Calculated properties

compound  symmetry  case  experiment  method  remark  result
4H-germanium carbide  -  V_Ge⁰ defect (site 1 of 2), 32-atom supercell at -2% (0001) epitaxial strain  -  GGA-PBEsol  -  mean outward shift of the defect site's first shell of neighbours 0.145 Å; largest shift of a host atom 0.165 Å
Nb₂WCN₂  P3m1, trigonal  -  -  GGA-PBEsol  -  density of states within about 0.4 eV of the Fermi level 0.177 states/eV per atom
TiHfCN  R3m, rhombohedral  V_Hf⁰ defect, 28-atom simulation cell, with respect to the elemental phases  -  BLYP  doubtful: it includes the strain energy of another functional's geometry  formation energy 4.00 eV
ordered In₀.₅Ga₀.₂₅Al₀.₂₅As₀.₇₅P₀.₂₅  Pmm2, orthorhombic  -  -  HSE06@PBE  -  theoretical band gap 0.91 eV
Si2CGe  Pmn21  -  -  SevenNet-0 (machine-learned potential)  -  volume 14.8 Å³ per atom
Cr₂Tl  I4/mmm, tetragonal  (1 0 0) surface, film thickness 4.5 Å  -  GGA-PBEsol  doubtful  density of states within about 0.2 eV of the Fermi level 0.965 states/eV per atom
α-cristobalite silicon(IV) oxide  -  (0 0 1) surface, film thickness 7.1 Å  SiO2 (amorphous): mean surface energy = 0.26 J/m² (296 K, total surface energy (enthalpy), heat of solution)  GGA-PBE  -  surface energy 1.89 J/m²
Cu₂NI  C2, monoclinic  (1 0 0) surface, film thickness 7.0 Å  -  RPBE  -  density of states within about 0.2 eV of the Fermi level 0.630 states/eV per atom